Crystal	Symmetry	Case	Method	Remark	Isotropic ²⁵Mg hyperfine coupling a [MHz]	Axial ²⁵Mg hyperfine coupling b (A∥ = a + 2b) [MHz]
MgO	Fm-3m	vacancy of O next to a vacancy of O, charge +1, spin 1/2, about D2h symmetry, nucleus: Mg with 4 O at 2.05 to 2.11 Å, 3.03 Å from the atom with the most spin, mean of 2 alike	HSE06	the isotropic part lacks core polarization	16.3	-1.50